Simulation summary

When a C atom (in a molecule with no bond to the surface; bonded to N and 2 C; C-N 1.36 Å, C-C 1.39 to 1.41 Å) of intact adsorbed benzotriazole on amorphous SiO₂ surface at a coverage of 4.1 OH per nm² (adsorbed at a surface density of 0.69 × 10¹⁴ per cm²) is calculated with HSE06 ΔSCF on r2SCAN+rVV10 geometries (remark: its lab check passed, but had no case like this; one small patch, and a learned potential made the glass; the surface is metastable, as it has a lower form), the core-level C 1s binding energy (from the vacuum level of the adsorbate-free surface, calibrated to one measured line) is 291.62 eV.